Crystal; Symmetry; System; Theory; Remark; Result
vacant O site with F introduced at the defect near the boundary between Al₂O₃ and (001)-oriented Ge; -; 0.4 Å into the amorphous Al2O3 from interface 1, the upper (001) face of Ge against Al2O3; HSE06; "one site in one model; this method missed its lab check"; isotropic Ge-73 hyperfine coupling of the atom with the most spin (charge state 0) -352.4 MHz
Mg at the coincidence interface of Ir(111) with β-Si3N4(0001); -; substituting on the most compressed Ir site, one solute atom per 1.60 nm², matched at 25:3 surface cells, rotated by 30°, Si3N4 strained by 3.2% and 3.2%; r²SCAN; "not checked against measurements; an idealized interface, with no sites tried inside the Si3N4"; segregation energy from a substitutional site in bulk Ir (negative if bound) 0.46 eV
one carbon atom introduced into the amorphous Al₆₀Ti₄₀ structure; -; in one cell, at the most stable site, with nearby atoms Al 2.04, Ti 2.06, Ti 2.06, Al 2.08, Ti 2.19, Ti 2.23 Å away, without zero-point energy; r²SCAN; "not checked against measurements; a learned potential made the glass"; solution energy at the most stable site (per atom, from diamond) -1.33 eV
H-terminated Si₀.₅Ge₀.₅(100)-(2×1), one H per dimer atom, with Cl replacing H at 6.5 nm⁻²; -; recoil ejection of GeCl from the surface, kick along the outward normal to the group GeCl as a whole, which has 3 Ge-Si bonds to the surface and whose Ge lies 2.09 Å below the highest atom, 1.22 nm² cell at 0 K, one trajectory after a recoil of 7.902 eV; r2SCAN molecular dynamics; -; "gain in potential energy (at 14.89 fs) 0.88 eV; gain in potential energy (at 30.22 fs) 2.45 eV; gain in potential energy (at 47.61 fs) 3.91 eV; gain in potential energy (at 72.01 fs) 4.68 eV; gain in potential energy (at 95.86 fs) 5.02 eV; gain in potential energy (at 127.66 fs) 5.51 eV"
reaction H2* → 2 H* on Si-terminated PtSi(011) (axes b < a < c) precovered with 12.7 Pt per nm²; -; 1.58 nm² cell; harmonic transition-state theory on r2SCAN+rVV10//rev-vdW-DF2; "the same calculation in rev-vdW-DF2 missed its lab check on clean surfaces' barriers; the layer has a lower arrangement that the search missed; the surface itself rearranges; counts from the reactant's rearranged layer; the layer is metastable"; log10 of the reaction probability per collision from the gas (300 °C) 0.0
amorphous 2:3:1 indium-gallium-zinc oxide; -; "11 O atoms (those within 4 Å of the defect) at an O vacancy (charge 0; the missing O was bonded to 1 In and 2 Ga; nearest metals Ga at 1.5 Å, In at 1.9 Å, Ga at 2.4 Å, Ga at 3.3 Å and Ga at 3.7 Å)"; r²SCAN; "not checked against measurements; a learned potential made the glass"; mean initial-state O 1s binding-energy shift (relative to the same atoms without the defect) 0.02 eV
cobalt disilicide (CoSi₂); No. 225; single additional Si atom, having taken the site of one Co, which it pushed off; RPBE + dilute-defect thermodynamics; not checked against measurements; effective formation energy at low temperature (stoichiometric crystal) 1.24 eV
F-covered Si(110) with one adatom bound to each topmost Si; -; etch step (*Si)(*SiF)2SiF + F2(g) → (*Si)(*SiF)SiF2 + *SiF2 (F2 breaking the Si-Si chain bond), 1.25 nm² cell; r2SCAN+rVV10; the molecule's second half may instead land elsewhere or escape; change in the cell's outward dipole (with the products adsorbed, from the surface before the step) -0.03 e Å
tetragonal (P42/nmc) ZrO₂ with uncompensated O vacancies on 3.12% of the O sites; -; clamped to the polar phase's (111) plane at -2% biaxial strain, in its own lowest orientation, Zr32O62 cell; PBEsol; the same calculation in r2SCAN+rVV10 missed its lab check; energy relative to the polar Pca21 film 0.8 meV per formula unit
amorphous 1:1:4 indium-gallium-zinc oxide; -; "O atom (bonded to 1 In, 1 Ga and 2 Zn; 3.78 Å from the defect) at interstitial H (charge +1; as a hydroxyl; nearest metals Zn at 2.3 Å, Ga at 2.4 Å, Zn at 2.5 Å, Ga at 2.6 Å and Zn at 3.1 Å)"; HSE06 on r2SCAN geometries; "such values missed their lab check; a learned potential made the glass; includes a lasting rearrangement of the glass"; quadrupole coupling C_Q of ¹⁷O 3.68 MHz
O vacancy with one H inside, in amorphous InYO (cation ratio In:Y = 5:1); -; mean over sites; r2SCAN + transition-state theory; "a learned potential made the glass; not checked against measurements; in r2SCAN it would probably ionise first at some sites"; "log10 of the lowest-barrier hop's rate per second (charge +1, from H on metal to a hydroxyl, at 100 °C) -1.5; log10 of the lowest-barrier hop's rate per second (charge +1, from H on metal to a hydroxyl, at 250 °C) 2.7; log10 of the lowest-barrier hop's rate per second (charge +1, from H on metal to a hydroxyl, at 400 °C) 5.1"
hafnium zirconate (HfZrO₄); No. 7; Hᵢ–La(Zr) center, polar orthorhombic phase, Hf and Zr in alternate (001) planes, charge 0; r²SCAN; -; "Bader charge of O (one atom 2.9 Å from the defect's centre) -1.35 e; Bader charge of Zr (one atom 3.0 Å from the defect's centre) 2.66 e; Bader charge of O (one atom 3.1 Å from the defect's centre) -1.33 e; Bader charge of O (one atom 3.2 Å from the defect's centre) -1.35 e; Bader charge of O (mean over 2 atoms 3.5 Å from the defect's centre) -1.33 e; Bader charge of O (one atom 3.6 Å from the defect's centre) -1.33 e"
Al₂SeTe₂ monolayer, α-In₂Se₃ structure, selenium-aluminum-tellurium-aluminum-tellurium from the bottom; -; relaxed from a polar start, fourfold metal below and sixfold above; r2SCAN+rVV10; another form is lower than the polar one; lattice constant 3.960 Å
amorphous In-Ga-O with In:Ga = 1:2; -; O atom (bonded to 1 In and 2 Ga at 1.84 to 2.13 Å), defect-free, quenched sample 6; HSE06 on r2SCAN geometries; "such values missed their lab check; a learned potential made the glass"; quadrupole coupling C_Q of ¹⁷O 5.38 MHz
reaction Ni(dmap)2* → Ni(CH3N(CH3)CHCH(CH3)O)(dmap)* + H* on Ni/Si-terminated NiSi(111) precovered with 2.6 Si per nm²; -; 1.54 nm² cell, dmap: 1-dimethylamino-2-propoxide; r2SCAN+rVV10//rev-vdW-DF2; "the same calculation in rev-vdW-DF2 missed its lab check on clean surfaces' barriers; the clean surface was searched harder than the layer; it binds differently on the clean surface"; energy of the transition state less that on the clean surface, both relative to the gas 3.06 eV
ligand exchange between [WO₃(OH)]⁻ and C₂H₄O₃ yielding [WO₂(C₂H₂O₃)(OH)]⁻ and H₂O in aqueous solution; -; ligand, in any protonation state: glycolate; LC-ωPBE-D3(BJ)/SMD//B3LYP-D4 with no outer waters; not checked against measurements, and ωB97M-V/SMD's mean absolute error on binding constants is 9.3 log units; log10 of the equilibrium constant at 25 °C 6.7
adsorbed BH₂ on Mo(110) (cyclopentadienyl precoverage 2.3 nm⁻²); -; 1.75 nm² cell; RPBE//rev-vdW-DF2; the same calculation in rev-vdW-DF2 missed its lab check on clean surfaces; formation energy (against BH3(g) and H2(g)) -1.89 eV
Al-site Zn near the a-Al₂O₃/a-InGa₃Zn₂O₈ interface; -; 1.3 Å into the amorphous Al2O3 from interface 2, at a site bonded to 4 O; HSE06; "one site in one model; shallow levels aren't counted; a charge may be bound only by the small cell"; "stable charge with the Fermi level at the VBM of amorphous InGa3Zn2O8 1 e; stable charge with the Fermi level at the CBM of amorphous InGa3Zn2O8 -1 e"
w-aluminium nitride; -; point defect W(Al), net spin 3 μB at charge 0 and 4 μB at charge -1; HSE06; "the spin is unsure; such barriers missed their lab check, and real ones can be far lower"; "classical capture barrier from the configuration-coordinate curves (electron capture at charge 0) 0.08 eV; Marcus capture barrier (electron capture at charge 0) 0.02 eV"
amorphous SiO₂ surface with Si-CH₃ species at an areal density of 4.1 nm⁻²; -; "C atom (in a molecule with no bond to the surface; bonded to 3 H and N; one of 4 alike) of intact adsorbed Hf(NEtMe)4, coverage 0.69 per nm²"; PBEsol ΔSCF on r2SCAN+rVV10 geometries; "not checked against measurements; one small patch, and a learned potential made the glass"; core-level C 1s binding-energy shift (relative to C bonded to 3 H and N in gaseous Hf(NEtMe)4, a mean over 4 such atoms) -0.73 eV
parallel bilayer of CdI2-type ZnCl2 sliding from AbC AbC to AbC BcA stacking; -; sites lettered from the bottom, anions in capitals; r2SCAN+rVV10; "not checked against measurements; rough, as the fitted sliding curve is poor; the shear stress is rough"; peak interlayer shear stress (out of AbC BcA stacking) 232 MPa
amorphous Ga-Zn-O with Ga:Zn = 1:2; -; "O atom (bonded to 1 Ga and 3 Zn; 2.87 Å from the defect) at interstitial H (charge +1; as a hydroxyl; nearest metals Zn at 2.5 Å, Zn at 2.5 Å, Zn at 2.5 Å, Zn at 2.8 Å and Zn at 2.8 Å)"; LAK on r2SCAN geometries; "such values missed their lab check; a learned potential made the glass"; quadrupole coupling C_Q of ¹⁷O 2.32 MHz
C; Fd-3m; F on C's site, charge -1, 2 unpaired electrons; PBEsol (partly with r2SCAN force constants) + T-matrix; "not checked against measurements; leaves out scattering by the defect's spin or reorientation; from a small supercell, whose images affect the defect strongly"; lowest resonant phonon-scattering frequency (sharp or broad, from the scattering phase shifts) 7.6 THz
rutile TiO2; P42/mnm; Au on Ti's site, net spin 0 μB at charge +1 and 1 μB at charge 0; r²SCAN; "one charge is never the lowest (negative U); depends on the cell's size; the host also self-traps holes; a lower state was found; such energies were too low in their lab check"; "vertical emission energy if radiative (hole capture at charge 0) 0.29 eV; vertical photoionization energy (hole release from charge +1) 1.99 eV"